{"formula": "reaction Ti(CH3CH(CH3)O)4(g) + 2 SiCl4(g) + 2 H2(g) → TiSi2(s) + 4 CH3C(CH3)O(g) + 8 HCl(g)", "xc": "rev-vdW-DF2", "remark": "this method missed its lab check, putting depositions too far uphill", "ZPE-uncorrected reaction energy (electronic energies only) [eV]": 11.46, "Gibbs reaction energy at 200 °C, all gases at 1 bar each [eV]": 5.42, "Gibbs reaction energy at 300 °C, all gases at 1 bar each [eV]": 4.31, "Gibbs reaction energy at 400 °C, all gases at 1 bar each [eV]": 3.20}
{"formula": "reaction Ir(EtCp)(chd)(g) + 29/2 O2(g) → Ir(s) + 13 CO2(g) + 11/2 H2(g) + 3 H2O(g)", "case": "chd: 1,3-cyclohexadiene", "xc": "rev-vdW-DF2", "remark": "this method missed its lab check, putting depositions too far uphill", "ZPE-uncorrected reaction energy (electronic energies only) [eV]": -58.74, "Gibbs reaction energy at 200 °C, all gases at 1 bar each [eV]": -62.71, "Gibbs reaction energy at 300 °C, all gases at 1 bar each [eV]": -63.41, "Gibbs reaction energy at 400 °C, all gases at 1 bar each [eV]": -64.13}
{"formula": "solid molybdenum formation via MoCl4(g) + 2/3 Al(CH3)3(g) → Mo(s) + 2/3 AlCl3(g) + 2 CH3Cl(g)", "xc": "rev-vdW-DF2", "remark": "this method missed its lab check, putting depositions too far uphill", "ZPE-uncorrected reaction energy (electronic energies only) [eV]": -1.18, "Gibbs reaction energy at 200 °C, all gases at 1 bar each [eV]": -1.48, "Gibbs reaction energy at 300 °C, all gases at 1 bar each [eV]": -1.55, "Gibbs reaction energy at 400 °C, all gases at 1 bar each [eV]": -1.62}
{"formula": "reaction 1/2 [RhCl(PF3)2]2(g) + 3/2 [Al(CH3)2Cl]2(g) + 2 H2(g) → RhAl(s) + 2 Al(CH3)Cl2(g) + 2 PF3(g) + 4 CH4(g)", "xc": "RPBE//rev-vdW-DF2", "remark": "this method missed its lab check, putting depositions too far uphill", "ZPE-uncorrected reaction energy (electronic energies only) [eV]": -3.41, "Gibbs reaction energy at 200 °C, all gases at 1 bar each [eV]": -6.07, "Gibbs reaction energy at 300 °C, all gases at 1 bar each [eV]": -6.64, "Gibbs reaction energy at 400 °C, all gases at 1 bar each [eV]": -7.18}
{"formula": "reaction Ni(dmap)2(g) + SiH3N(CH3)2(g) → NiSi(s) + 2 CH3N(CH3)CH2C(CH3)O(g) + CH3NCH2(g) + 3 H2(g)", "case": "dmap: 1-dimethylamino-2-propoxide", "xc": "rev-vdW-DF2", "remark": "this method missed its lab check, putting depositions too far uphill", "ZPE-uncorrected reaction energy (electronic energies only) [eV]": 1.30, "Gibbs reaction energy at 200 °C, all gases at 1 bar each [eV]": -2.30, "Gibbs reaction energy at 300 °C, all gases at 1 bar each [eV]": -2.93, "Gibbs reaction energy at 400 °C, all gases at 1 bar each [eV]": -3.57}
{"formula": "reaction 2/3 Ru3(CO)12(g) + 9 SiH2Cl2(g) → Ru2Si3(s) + 6 SiHCl3(g) + 8 CO(g) + 6 H2(g)", "xc": "optB88-vdW//rev-vdW-DF2", "remark": "this method missed its lab check, putting depositions too far uphill", "ZPE-uncorrected reaction energy (electronic energies only) [eV]": 3.07, "Gibbs reaction energy at 200 °C, all gases at 1 bar each [eV]": -3.74, "Gibbs reaction energy at 300 °C, all gases at 1 bar each [eV]": -5.00, "Gibbs reaction energy at 400 °C, all gases at 1 bar each [eV]": -6.27}
{"formula": "reaction Ti(CH3)2Cp2(g) + 3 Al(C2H5)3(g) → Al3Ti(s) + 12/5 CpH(g) + 9 C2H4(g) + 53/10 H2(g)", "xc": "rev-vdW-DF2", "remark": "this method missed its lab check, putting depositions too far uphill", "ZPE-uncorrected reaction energy (electronic energies only) [eV]": 9.31, "Gibbs reaction energy at 200 °C, all gases at 1 bar each [eV]": 0.01, "Gibbs reaction energy at 300 °C, all gases at 1 bar each [eV]": -1.62, "Gibbs reaction energy at 400 °C, all gases at 1 bar each [eV]": -3.23}
{"formula": "reaction Sc(Me-amd)3(g) + 3/2 [AlH(CH3)2]2(g) → Al3Sc(s) + 3 CH3CHNCH3(g) + 3/2 C2H4(g) + 3 HCN(g) + 3 H2(g) + 3 CH4(g)", "case": "Me-amd: N,N'-dimethylacetamidinate", "xc": "RPBE//rev-vdW-DF2", "remark": "this method missed its lab check, putting depositions too far uphill", "ZPE-uncorrected reaction energy (electronic energies only) [eV]": 6.61, "Gibbs reaction energy at 200 °C, all gases at 1 bar each [eV]": -1.03, "Gibbs reaction energy at 300 °C, all gases at 1 bar each [eV]": -2.44, "Gibbs reaction energy at 400 °C, all gases at 1 bar each [eV]": -3.84}
{"formula": "reaction Ru(EtCp)2(g) + 4 HCHO(g) → Ru(s) + 7 C2H2(g) + 4 CO(g) + 6 H2(g)", "xc": "RPBE//rev-vdW-DF2", "remark": "this method missed its lab check, putting depositions too far uphill", "ZPE-uncorrected reaction energy (electronic energies only) [eV]": 17.16, "Gibbs reaction energy at 200 °C, all gases at 1 bar each [eV]": 6.85, "Gibbs reaction energy at 300 °C, all gases at 1 bar each [eV]": 5.07, "Gibbs reaction energy at 400 °C, all gases at 1 bar each [eV]": 3.27}
{"formula": "the reaction 6/13 Al3Ta(s) + Al(CH3)2Cl(g) → 0.5128 Al4C3(s) + 1/3 AlCl3(s) + 6/13 TaC(s) + 3 H2(g)", "xc": "RPBE//rev-vdW-DF2", "remark": "this method missed its lab check, putting depositions too far uphill", "ZPE-uncorrected reaction energy (electronic energies only) [eV]": 1.08, "Gibbs reaction energy at 200 °C, all gases at 1 bar each [eV]": -0.02, "Gibbs reaction energy at 300 °C, all gases at 1 bar each [eV]": -0.14, "Gibbs reaction energy at 400 °C, all gases at 1 bar each [eV]": -0.27}
{"formula": "reaction Ta(CH3O)5(g) + 3 Al(CH3)3(g) → Al3Ta(s) + 3/2 CH3OH(g) + 7/2 CO(g) + 9 CH4(g)", "xc": "optB88-vdW//rev-vdW-DF2", "remark": "this method missed its lab check, putting depositions too far uphill", "ZPE-uncorrected reaction energy (electronic energies only) [eV]": 2.70, "Gibbs reaction energy at 200 °C, all gases at 1 bar each [eV]": -3.04, "Gibbs reaction energy at 300 °C, all gases at 1 bar each [eV]": -4.15, "Gibbs reaction energy at 400 °C, all gases at 1 bar each [eV]": -5.23}
{"formula": "reaction 2 Rh(CH2CHCH2)3(g) + 9 AlH3(N(CH3)3)(g) → Rh2Al9(s) + 9 N(CH3)3(g) + 9 C2H4(g) + 21/2 H2(g)", "xc": "RPBE//rev-vdW-DF2", "remark": "this method missed its lab check, putting depositions too far uphill", "ZPE-uncorrected reaction energy (electronic energies only) [eV]": -8.42, "Gibbs reaction energy at 200 °C, all gases at 1 bar each [eV]": -19.96, "Gibbs reaction energy at 300 °C, all gases at 1 bar each [eV]": -22.27, "Gibbs reaction energy at 400 °C, all gases at 1 bar each [eV]": -24.57}